## Ta2VPd9 (P4/mmm), neutral Ta vacancy, 24-atom cell, from the pure elements
PET-OMat-S (machine-learned potential) results
remark: not the ground state
defect formation energy: 1.0 eV

## ZrV2B2 (I4/mmm), (100) surface, 5.1 Å film
DFT-PBEsol results
surface energy σ: 3.4 J m⁻²

## rhombohedral Ba2BiTaO6, Cr incorporated on the Bi sublattice, 1/4 substitution
PBEsol+DMFT results
largest screened d-shell local moment in the paramagnetic phase: 2.984 μ_B
largest instantaneous d-shell moment m_inst: 3.109 μ_B

## zirconium(IV) telluride (ZrTe2) (No. 186), 2D slab, number of layers: 3
r²SCAN+rVV10 results
remark: doubtful: the result may have an error that comes from the set-up or the analysis
work function Φ: 5.0 eV

## RaFAt(100) (No. 129), film 9.6 angstroms in thickness
hybrid DFT (HSE06) results
valence band maximum below the vacuum level: 5.4 eV

## In4HgTe3 (P2/c), neutral In vacancy (next to 1 Hg and 5 Te), 32-atom cell, from the pure elements
DFT-PBEsol results
defect formation energy: 0.6 eV

## Sc3BC3 (No. 123), neutral vacant B site, relative to the pure elements, supercell of 28 atoms
DFT-PBEsol results
defect formation energy: 1.9 eV

## MgLa2IrO6 (P21/c), (010) surface, 8.4 Å film
hybrid DFT (HSE06) results
magnetic moment: 0.1 μB per atom

## UPb2TeO8 (No. 14), neutral vacant Pb site, relative to the pure elements, supercell of 24 atoms
N12 results
remark: doubtful: it includes the strain energy of another functional's geometry
defect formation energy: 5.1 eV

## Y2V2O7(110) (No. 12), film 16.0 angstroms in thickness
optPBE-vdW results
magnetic moment: 0.2 μB per atom

## 4Hc-tantalum(IV) selenide (No. 186), Hf incorporated on the Ta sublattice (site 1 of 2), 1/16 substitution
DFT (LDA) results
remark: doubtful: the cells may differ in a second way, such as a distortion that only some of them made, so their differences needn't come from the stated change
DOS within ~0.4 eV of EF: 0.637 states/eV per atom

## Ca2In3(100) (No. 43), film 10.8 angstroms in thickness
DFT-PBEsol results
work function Φ: 3.4 eV

## Ti2TaIr (P4/mmm)
DFT (r2SCAN) results
mean atomic volume: 16 A^3/atom

## MnFeAl4 (No. 123)
DFT-PBEsol results
magnetic moment: 0.2 μB per atom

## CaPt3B (No. 187), neutral H in an interstitial position, relative to the pure elements, supercell of 30 atoms
DFT (r2SCAN) results
defect formation energy: 0.6 eV

## Cs4Au2AsBi (Amm2), Ge substituting for Bi, 1 in 4
LC-ωPBE results
calculated largest energy gap near the Fermi level: 5.490 eV
calculated occupied-unoccupied gap: 5.490 eV
total spin moment per cell: 1 μ_B
maximum site-projected spin moment: 0.239 μ_B